Computed values

According to HLE17, tetragonal BeCu2SiTe4 (I-4, No. 82) has a hole effective mass (harmonic mean over directions) of 0.308 m₀. According to HSEsol, rhombohedral SnZrBr6 (R-3, No. 148) (remark: doubtful) has a hole effective mass (harmonic mean over directions) of 1.157 m₀. According to r2SCAN meta-GGA, monoclinic BaCu2SiTe3Se (Cm, No. 8) has a hole effective mass (harmonic mean over directions) of 0.507 m₀. At the r2SCAN+rVV10 level, monoclinic ordered PbSnSeS0.5Te0.5 (Cm, No. 8) (remark: doubtful: the gap is so narrow that the bands may be inverted) shows a hole effective mass (harmonic mean over directions) of 0.084 m₀. According to r2SCAN meta-GGA, tetragonal K2LiScI6 (I4/m, No. 87) has a hole effective mass (harmonic mean over directions) of 1.432 m₀ and a frequency of the highest optical mode at Γ in the computed cell of 225.7 1/cm. At the DFT-LDA level, monoclinic HBiS2 (C2/m, No. 12) shows a hole effective mass (harmonic mean over directions) of 0.203 m₀ and a frequency of the highest optical mode at Γ in the computed cell of 2546 1/cm. At the r2SCAN meta-GGA level, trigonal Rb2LuScS4 (P-3m1, No. 164) shows a hole effective mass (harmonic mean over directions) of 0.627 m₀. According to SCAN, rhombohedral Na4ZnP2 (R-3m, No. 166) has a hole effective mass (harmonic mean over directions) of 0.910 m₀. At the WC level, trigonal CsYSe2 (P-3m1, No. 164) shows a hole effective mass (harmonic mean over directions) of 0.439 m₀. At the LAK level, orthorhombic Cd2PbSe2S2 (Fmm2, No. 42) shows a hole effective mass (harmonic mean over directions) of 0.489 m₀. At the DFT (PBEsol) level, monoclinic Na3Mg2BiO6 (C2/m, No. 12) (remark: doubtful) shows a hole effective mass (harmonic mean over directions) of 3.180 m₀. According to r2SCAN meta-GGA, tetragonal B4CO4 (I-4, No. 82) has a hole effective mass (harmonic mean over directions) of 1.677 m₀. According to HSE06 hybrid DFT, MgTlBi (F-43m) (remark: doubtful) has a hole effective mass (harmonic mean over directions) of 0.110 m₀. According to AM05, CaH4O2BrCl (Cm) has a hole effective mass (harmonic mean over directions) of 1.745 m₀. According to r2SCAN meta-GGA, monoclinic SrV2O6 (C2/m, No. 12) (remark: doubtful) has a hole effective mass (harmonic mean over directions) of 4.554 m₀. At the DFT (PBEsol) level, triclinic Li2MgSiSe3S (P1, No. 1) shows a hole effective mass (harmonic mean over directions) of 1.048 m₀, a Hill shear modulus of 14.22 GPa, a Hill-averaged Young's modulus of 37.84 GPa, a νH of 0.330 and an aggregate compressional wave velocity VP of 4.263 km/s. According to r2SCAN meta-GGA, tetragonal ordered Ta0.5Nb0.5CoSi0.5Ge0.5 (I-4, No. 82) (remark: doubtful) has a hole effective mass (harmonic mean over directions) of 1.163 m₀. According to r2SCAN+rVV10, Hf3TeS2H3Br3 (Cm) has a hole effective mass (harmonic mean over directions) of 0.783 m₀ and an enthalpy of mixing ΔH_mix from the R3m end members HfSHBr and HfTeHBr of 2.670 meV/atom. At the r2SCAN meta-GGA level, tetragonal CsCaH2F (P4/mmm, No. 123) shows a hole effective mass (harmonic mean over directions) of 0.778 m₀. At the DFT (PBEsol) level, orthorhombic MgSiPAs (I2_12_12_1, No. 24) shows a hole effective mass (harmonic mean over directions) of 0.280 m₀, a Hill shear modulus of 29.36 GPa, a Hill-averaged Young's modulus of 77.07 GPa, a νH of 0.313 and an aggregate compressional wave velocity VP of 6.003 km/s. According to r2SCAN+rVV10, orthorhombic Mg4SnSe5 (Immm, No. 71) has a hole effective mass (harmonic mean over directions) of 0.215 m₀. At the r2SCAN+D3(BJ) level, trigonal Sr2GeN2F2 (P-3m1, No. 164) (remark: doubtful) shows a hole effective mass (harmonic mean over directions) of 3.905 m₀. According to MS1, rhombohedral LaAlPAs (R3m, No. 160) (remark: doubtful) has a hole effective mass (harmonic mean over directions) of 0.366 m₀. According to mBJ, monoclinic ZnTeO4 (P2/c, No. 13) (remark: doubtful) has a hole effective mass (harmonic mean over directions) of 1.711 m₀.